Simulation summary

Ba₂N (112̄0) [R3̄m], slab thickness = 7.9 Å; r²SCAN (remark: doubtful: it includes the strain energy of another functional's geometry); surface energy: 0.23 J/m2
Mg₂La₃In [P4/mmm]; r²SCAN; lattice constant a: 3.969 Å; lattice constant c: 11.97 Å; density: 5.108 g/cm³; mean distance to the nearest neighbour: 3.423 Å; shortest distance between two atoms: 3.421 Å
LaPtRhGe2 [P4/nmm]; WC; density of states within about 0.2 eV of the Fermi level: 0.472 states/eV per atom
Zr₂PdNiCu₂Ga₂ [P4̄m2], V_{Zr}⁰, supercell of 32 atoms; optB88-vdW; density of states within about 0.4 eV of the Fermi level: 0.497 states/eV per atom
V₅Ru₆Si (010) [Cmmm], slab thickness = 12.7 Å; HSE06; calculated band gap: 0.00 eV
NiWO4 [P2/c], Sb substituting for W, 25% Sb; vdW-DF-C09 (remark: not the ground state); net spin moment of the cell: 7.022 μB; largest spin moment on one atom: 1.513 μB
GeSnSeTe [Cm]; PBE0 (remark: doubtful: the result may have an error that comes from the set-up or the analysis); calculated band gap: 1.03 eV
SrScPd₂Al (100) [I4̄m2], slab thickness = 8.5 Å; r²SCAN; surface energy: 1.08 J/m2
FrTe [Pbam], Se_{Te}, site fraction 1/16; PET-MAD-S 1.6 (machine-learned potential); substitution energy: -0.07 eV
USbSe [P4/nmm], (100) surface, 8.2 Å film; r²SCAN; density of states within about 0.2 eV of the Fermi level: 0.577 states/eV per atom; spin polarisation near the Fermi level: 57.02 %
Zr₃CN₂ [P6̄m2]; LDA; density of states within about 0.4 eV of the Fermi level: 0.268 states/eV per atom
CdHg3Te4 [R3m], neutral Cd-on-Te antisite (site 4 of 4), 32-atom cell; LDA; calculated widest gap near the Fermi level: 0.225 eV; calculated gap between filled and empty levels: 0.225 eV